Simulation summary

Crystal & Symmetry & Case & Theory & Remark & Result \\
\hline
In17RuP12As6 & Cm, No. 8 & - & r2SCAN+rVV10 & doubtful & largest spin moment on one atom 0.097 μB \\
CaCd2As2 & P-3m1 & (11-20) surface, 4.5 Å film & DFT (PBE) & - & electron affinity 3.7 eV \\
Mg5Zn2O7 & C2/m, No. 12 & - & PBE+D3 & doubtful: it includes the strain energy of another functional's geometry & formation energy -2.3 eV per atom \\
Nb2Cr2CN & P4mm & (110) surface, 6.4 Å film & DFT (r2SCAN) & - & density of states within about 0.2 eV of the Fermi level 0.505 states/eV per atom \\